TiN(001)/amorphous HfO2/TiN(001) with an excess of 5.2 O atoms nm⁻², Ti atom (bonded to 2 O at 1.85 to 2.20 Å and 4 N at 2.07 to 2.15 Å; bonded to the added O; in the electrode's outer plane) at O on N's site (in the electrode's outer plane) in a stack
functional: LAK ΔSCF on r2SCAN geometries
remark: atoms' shifts narrowly missed their lab check; one small model of the interface; the stack has a lower, rebuilt form
core-level Ti 2p binding-energy shift (relative to the same atom without the defect): 0.02 eV